Formula & Symmetry & System & Method & Remark & Step-step repulsion strength A (energy per length A/w² at step spacing w) [meV Å] \\
\hline
aluminium & Fm-3m, #225 & close-packed B-type step (triangular microfacet) on the (111) surface, 1 ML high, unreconstructed & RPBE on rescaled PBEsol geometries & not checked against measurements; not resolved from the numerical error & -97 \\
Rh & Fm-3m & A step (close-packed, with a square microfacet) on the (111) surface, unreconstructed, one layer high & r2SCAN+rVV10 on rescaled PBEsol geometries & not checked against measurements; run without spin, though a magnetic state lies lower; not resolved from the numerical error & 144 \\